OH adsorbed on amorphous Al2O3 with 7.2 OH per nm², coverage 0.90 per nm², reacted: OH2 (with H from the surface, on Al); RPBE-D3//r2SCAN+rVV10 (remark: not checked against measurements; one small patch, and a learned potential made the glass; the surface is metastable, as it has a lower form; other products may be lower); adsorption energy of the reacted state relative to the gas-phase molecule (negative if exothermic): -1.42 eV
SiCl₄ on hydroxylated wurtzite ZnO (101̄0) with 3.0 on-top OH, 3.0 bridging OH and 3.0 co-adsorbed H₂O molecules per nm², coverage 0.75 per nm², reacted: split into SiOHCl3 (with OH from the surface, unbound) and Cl (on Zn), 1 Si-Cl bond opened; rev-vdW-DF2//r2SCAN+rVV10 (remark: not checked against measurements; other products may be lower); adsorption energy of the reacted state relative to the gas-phase molecule (negative if exothermic): -1.50 eV
GaEt3 adsorbed on Si(100)-(2×1), with one Cl on each dimer atom, coverage 0.85 per nm², reacted: split into GaC4H10Cl (with Cl from the surface, unbound) and C2H5 (on Si), 1 Ga-C bond opened; ωB97M-V//r2SCAN+rVV10 (remark: not checked against measurements; other products may be lower); adsorption energy of the reacted state relative to the gas-phase molecule (negative if exothermic): -1.50 eV
Hf(MeCp)2Me(OMe) adsorbed on bare RuO2(110), coverage 0.85 per nm², reacted: its Hf on 1 O, rearranged, and in the adsorbate 4 Hf-C bonds opened and 1 C-C bond formed; vdW-DF2 (remark: the same calculation in r2SCAN+rVV10 missed its lab check; other products may be lower); adsorption energy of the reacted state relative to the gas-phase molecule (negative if exothermic): -3.03 eV
HBr on unpassivated TiN(100), coverage 0.86 per nm², reacted: split into Br (on Ti) and H (on Ti), 1 Br-H bond opened; rev-vdW-DF2 (remark: the same calculation in r2SCAN+rVV10 missed its lab check; other products may be lower); adsorption energy of the reacted state relative to the gas-phase molecule (negative if exothermic): -1.48 eV
benzaldehyde adsorbed on dried amorphous SiO2, with strained, exposed Si and 1.4 free OH per nm², coverage 0.69 per nm², reacted: its O on 1 Si, 1 of its C on 1 O, inserted into a surface bond, and in the surface 1 Si-O bond opened; r2SCAN+rVV10 (remark: this method missed its lab check; one small patch, and a learned potential made the glass; the surface is metastable, as it has a lower form; other products may be lower); adsorption energy of the reacted state relative to the gas-phase molecule (negative if exothermic): -2.07 eV
AlMe2(OiPr) adsorbed on Si0.5Ge0.5(100)-(2×1), with one H on each dimer atom, coverage 0.82 per nm², reacted: its O on 1 Si, its Al on 1 Ge, inserted into a surface bond, and in the surface 1 Ge-Si bond opened; rev-vdW-DF2//r2SCAN+rVV10 (remark: not checked against measurements; one random arrangement of the alloy; counts from the monomer, though the vapour can be largely dimers; other products may be lower); adsorption energy of the reacted state relative to the gas-phase molecule (negative if exothermic): -1.07 eV
SiCl₄ adsorbed on the clean Al(111) surface, coverage 0.91 per nm², reacted: split into SiCl3 (on Al) and Cl (on Al), 1 Si-Cl bond opened; r2SCAN+rVV10 (remark: this method missed its lab check; other products may be lower); adsorption energy of the reacted state relative to the gas-phase molecule (negative if exothermic): -1.00 eV